Si dangling bond with three N back-bonds plus an added F atom near the interface between Si3N4 and GaN(1-100), 4.5 Å into the a-Si3N4 from interface 1 by hybrid DFT (HSE06) (remark: one site in one model) => net spin moment (charge state 0) 0.00 μB, length of the F atom's shortest bond, to Si (charge state 0) 1.579 Å, intrinsic atomic orbital (IAO) charge of the F atom (charge state 0) -0.52 e
substitutional carbon (C_O) with additional hydrogen near the a-SiO2/a-InGaZnO4 heterointerface, 1.2 Å into the a-SiO2 from interface 1 by hybrid DFT (HSE06) (remark: one site in one model; the passivant doesn't stay bonded at the defect; the defect moves or rebonds away from this site) => net spin moment (charge state +4) 1 μB, largest Hirshfeld spin of one atom, on In (charge state +4) 0.57 μB